Computed values

1. L12 Rh3Ta, Fe atom occupying a Ta lattice site (Fe_Ta), 1 in 8: HSE12 average DOS within approximately ±0.4 eV of the Fermi level 0.329 states/eV per atom, spin polarization near the Fermi level 5.15 %, net magnetic moment of the simulation cell (spin only) 4.771 μ_B, max. atomic spin moment ms 3.952 μ_B
2. AuCu4Zr in F-43m, #216, neutral Cu-on-Au antisite (Cu_Au), 24-atom cell: r2SCAN average DOS within approximately ±0.4 eV of the Fermi level 0.434 states/eV per atom
3. AlFeMnNb in F-43m, #216, Ta atom occupying a Nb lattice site (Ta_Nb), 1 in 8: r2SCAN average DOS within approximately ±0.4 eV of the Fermi level 0.549 states/eV per atom, spin polarization near the Fermi level -18.33 %, net magnetic moment of the simulation cell (spin only) 39.71 μ_B, max. atomic spin moment ms 3.491 μ_B
4. NbP6Ta4W in Imm2, #44, neutral Nb-on-Ta antisite (Nb_Ta) (site 2 of 4), 36-atom cell: PBEsol average DOS within approximately ±0.4 eV of the Fermi level 0.239 states/eV per atom
5. delta′-NbN in P63/mmc, In substituting for Nb, 1 in 18: r2SCAN average DOS within approximately ±0.4 eV of the Fermi level 0.257 states/eV per atom
6. LaScZn4 in F-43m, neutral Sc-on-La antisite, 24-atom cell: HSE06 average DOS within approximately ±0.4 eV of the Fermi level 0.524 states/eV per atom
7. Fe2Co5Si in Pbam: HISS average DOS within approximately ±0.4 eV of the Fermi level 0.291 states/eV per atom, spin polarization near the Fermi level -23.05 %, max. atomic spin moment ms 3.265 μ_B
8. C15 TaV2, Cd atom occupying a vanadium lattice site (Cd_V), 1 in 16: vdW-DF-cx average DOS within approximately ±0.4 eV of the Fermi level 0.950 states/eV per atom
9. ordered TiW0.5Mo0.5S4 in Pmm2, #25, neutral Mo-on-Ti antisite (Mo_Ti) (site 1 of 2), 24-atom cell: GFN1-xTB (tight binding) (remark: doubtful: it relaxed to a cell whose proportions differ from the given one's by over 8%) average DOS within approximately ±0.4 eV of the Fermi level 0.635 states/eV per atom
10. Ag3Au4Bi in Pmma, #51, neutral Au-on-Ag antisite (Au_Ag) (site 1 of 3), 32-atom cell: AM05 (remark: doubtful) average DOS within approximately ±0.4 eV of the Fermi level 0.275 states/eV per atom
11. CoMo3 in Pm-3n, #223, Fe atom occupying a Co lattice site (Fe_Co), 1 in 8: r2SCAN average DOS within approximately ±0.4 eV of the Fermi level 0.841 states/eV per atom, spin polarization near the Fermi level -15.06 %, net magnetic moment of the simulation cell (spin only) 17.01 μ_B, max. atomic spin moment ms 2.583 μ_B
12. ordered SrCuSb0.25As0.75 in I4mm, #107: PBEsol average DOS within approximately ±0.4 eV of the Fermi level 0.150 states/eV per atom, mixing energy relative to SrCuAs and SrCuSb in the P4/nmm structure 8.151 meV/atom